Computed values

Calculations on Hg2ZnSSe2 (#8) with PBE yield an enthalpy of formation of -0.3 eV atom⁻¹.
Calculations on HfTiN (#31) with PBE yield an enthalpy of formation of -1.2 eV atom⁻¹.